compound; space group; method; DOS effective mass md* of the conduction band [mₑ]; effective density of states in the conduction band at 300 K [per cm³]; CB1–CB2 separation within the CBM spin channel [eV]; hole effective mass [mₑ]; DOS effective mass m*_DOS (holes) [mₑ]; NV (300 K) [per cm³]
monoclinic TaAm2ScO6; #14; DFT-r2SCAN; 0.94; 2.3e+19; 0.03; 9.2; 11; 9.6e+20